Simulation summary

Calculations on BaNb5O8 [P4/m] (-0.75% biaxial strain in the (001) plane) with r2SCAN+SOC yield a theoretical VBM–CBM gap of 0.00 eV.
Calculations on AgZnCdTlS4 [Aem2, #39] with CAM-B3LYP yield a theoretical VBM–CBM gap of 4.01 eV.
Calculations on Ta2Ir5RuGe4 [I4/mmm, #139] (at the lattice parameters of Ta2Ir5RuSi4) with HISS yield a theoretical VBM–CBM gap of 0.00 eV.
With HSE06, we obtain for InB3N4 [Amm2, #38] a theoretical VBM–CBM gap of 1.94 eV.
Calculations on C2ZnN2 [I-42d, #122] with optB88-vdW yield a theoretical VBM–CBM gap of 5.66 eV.
With HSE06, we obtain for BeCd3S2Se2 [R3m, #160] a theoretical VBM–CBM gap of 1.93 eV.
Calculations on CaBi2Ta2O9 [I4/mmm] with PBEsol yield a theoretical VBM–CBM gap of 2.08 eV.
With revPBE0, we obtain for MnPdPtO6 [P-31c, #163] a theoretical VBM–CBM gap of 3.11 eV.